At the DFT-HSE06 level, Y3Se2 [P-3m1] shows a near-Fermi-level density of states (DOS, window half-width ≈ 0.4 eV) of 0.579 states/eV per atom.

At the DFT-r2SCAN level, Pt2NiAl3 [P-4m2] shows a near-Fermi-level density of states (DOS, window half-width ≈ 0.4 eV) of 0.472 states/eV per atom.

According to HSE03, ordered CaMg$_{5}$Al$_{1.5}$Ga$_{0.5}$ [C2] has a near-Fermi-level density of states (DOS, window half-width ≈ 0.4 eV) of 0.323 states/eV per atom.

According to DFT-r2SCAN, As$_{Si}$ in Au$_{2}$Si [Fm$\bar{3}$m] (1 of 16 replaced) has a near-Fermi-level density of states (DOS, window half-width ≈ 0.4 eV) of 0.359 states/eV per atom.

According to vdW-DF3-opt2, hP12-WB2 [P63/mmc] has a near-Fermi-level density of states (DOS, window half-width ≈ 0.4 eV) of 0.265 states/eV per atom.

At the DFT-HSE06 level, Ca$_{5}$Cu$_{2}$Cd [Fmmm] shows a near-Fermi-level density of states (DOS, window half-width ≈ 0.4 eV) of 0.560 states/eV per atom.

According to optB86b-vdW, HfZr2MoC4 [R3m] has a near-Fermi-level density of states (DOS, window half-width ≈ 0.4 eV) of 0.266 states/eV per atom.

At the DFT-HSE06 level, Co$_{Pt}$ (next to 4 Pt and 8 Ti) in Ti$_{5}$Pt$_{3}$ [Cmmm] (1 of 12 replaced) shows a near-Fermi-level density of states (DOS, window half-width ≈ 0.4 eV) of 0.729 states/eV per atom.

At the DFT-PBEsol level, Co$_{Cu}$ in Ti$_{3}$Cu$_{2}$Al [P4/mmm] (1 of 8 replaced) shows a near-Fermi-level density of states (DOS, window half-width ≈ 0.4 eV) of 1.047 states/eV per atom, a spin polarization near the Fermi level of 1.65 % and a largest local spin magnetic moment μ$_{spin}$ of 0.656 μ_B.

According to r²SCAN+SOC, BaCaMg [C2/m] has a near-Fermi-level density of states (DOS, window half-width ≈ 0.4 eV) of 1.173 states/eV per atom.

According to r²SCAN+SOC, Ga$_{Si}$ in YRuPdSi$_{2}$ [I$\bar{4}$m2] (1 of 10 replaced) has a near-Fermi-level density of states (DOS, window half-width ≈ 0.4 eV) of 0.416 states/eV per atom.

At the DFT-r2SCAN level, MnGaAl [P42/mmc] shows a near-Fermi-level density of states (DOS, window half-width ≈ 0.4 eV) of 0.434 states/eV per atom, a spin polarization near the Fermi level of -17.55 % and a largest local spin magnetic moment μ$_{spin}$ of 2.365 μ_B.

At the DFT-HSE06 level, Ta3Nb2VC6 [C2/m] shows a near-Fermi-level density of states (DOS, window half-width ≈ 0.4 eV) of 0.316 states/eV per atom.

According to BLYP, Nb$_{2}$C (diniobium carbide) [P$\bar{3}$m1] has a near-Fermi-level density of states (DOS, window half-width ≈ 0.4 eV) of 0.528 states/eV per atom.

At the DFT-r2SCAN level, V$_{Mg}^{0}$ in MgLaNi$_{2}$Ga$_{2}$ [P$\bar{3}$m1] (calculated in a cell of 24 atoms) shows a near-Fermi-level density of states (DOS, window half-width ≈ 0.4 eV) of 0.613 states/eV per atom.

According to DFT-PBEsol, a neutral Fe vacancy (next to 6 Fe and 2 Pt) in Fe7Pt [Im-3m] (32-atom cell) has a near-Fermi-level density of states (DOS, window half-width ≈ 0.4 eV) of 0.875 states/eV per atom, a spin polarization near the Fermi level of -14.24 %, a cell spin magnetic moment of 71.35 μ_B and a largest local spin magnetic moment μ$_{spin}$ of 2.668 μ_B.

At the DFT-HSE06 level, Pd12Bi11AsSb4 [P1] shows a near-Fermi-level density of states (DOS, window half-width ≈ 0.4 eV) of 0.391 states/eV per atom.

According to optB88-vdW, a neutral Al vacancy (site 1 of 6) in TiNbW2Al12 [Pmmm] (32-atom cell) has a near-Fermi-level density of states (DOS, window half-width ≈ 0.4 eV) of 0.236 states/eV per atom.

At the DFT-PBEsol level, ordered W$_{0.5}$Mo$_{0.5}$Ni [P4/mmm] shows a near-Fermi-level density of states (DOS, window half-width ≈ 0.4 eV) of 0.960 states/eV per atom.

At the DFT-PBEsol level, Pd$_{5}$Te [Cmmm] shows a near-Fermi-level density of states (DOS, window half-width ≈ 0.4 eV) of 0.823 states/eV per atom.

At the DFT-PBEsol level, V$_{Co}^{0}$ in Ti$_{2}$Co [I4/mcm] (calculated in a cell of 24 atoms) shows a near-Fermi-level density of states (DOS, window half-width ≈ 0.4 eV) of 1.485 states/eV per atom.

At the DFT-PBEsol level, MgNi$_{2}$In [P4/mmm] shows a near-Fermi-level density of states (DOS, window half-width ≈ 0.4 eV) of 0.549 states/eV per atom.

At the DFT-PBEsol level, Ti substituting for Cr (site 1 of 3) in W5Cr3N8 [P3m1] (16.7% Ti) shows a near-Fermi-level density of states (DOS, window half-width ≈ 0.4 eV) of 0.515 states/eV per atom, a spin polarization near the Fermi level of 18.29 %, a cell spin magnetic moment of 9.1 μ_B and a largest local spin magnetic moment μ$_{spin}$ of 1.507 μ_B.

According to DFT (LDA), BaZnGa [Pnma] has a near-Fermi-level density of states (DOS, window half-width ≈ 0.4 eV) of 0.656 states/eV per atom.